* C diffusion along the (10-11)[1-210] symmetric tilt grain boundary in hcp Ru: DFT-r2SCAN (remark: this method missed its lab check) energy of the substitutional C above the most stable state of C there 1.40 eV, energy of the interstitial C above the most stable state of C there 0.00 eV
* C diffusion along the Σ3 (111)[1-10] symmetric tilt grain boundary in bcc Ta: DFT-r2SCAN (remark: this method missed its lab check) energy of the substitutional C above the most stable state of C there 0.52 eV, energy of the interstitial C above the most stable state of C there 0.00 eV
* C diffusion along the coincidence interface of Rh(111) with two sheets of graphene, matched at 13:16 surface cells, rotated by 13.9°, graphene strained by -1.6% and -1.6%: r2SCAN+rVV10 (remark: the same calculation in r2SCAN missed its lab check; an idealized interface) energy of the substitutional C above the most stable state of C there 1.00 eV, energy of the interstitial C above the most stable state of C there 0.00 eV
* C diffusion along the coincidence interface of W(001) with TiN(001), matched at 8:9 surface cells, rotated by 45°, TiN strained by -0.2% and -0.2%: RPBE (remark: the same calculation in r2SCAN missed its lab check; an idealized interface) energy of the substitutional C above the most stable state of C there 0.25 eV, energy of the interstitial C above the most stable state of C there 0.00 eV
* C diffusion along the Σ11 (332)[1-10] symmetric tilt grain boundary in bcc Mo: DFT-PBEsol (remark: the same calculation in r2SCAN missed its lab check) energy of the substitutional C above the most stable state of C there 2.16 eV, energy of the interstitial C above the most stable state of C there 0.00 eV
* C diffusion along the coincidence interface of Cu(111) with bcc Ta(110), matched at 14:10 surface cells, rotated by 10.2°, Ta strained by 3.1% and -2.7%: RPBE (remark: the same calculation in r2SCAN missed its lab check; an idealized interface) energy of the substitutional C above the most stable state of C there 0.42 eV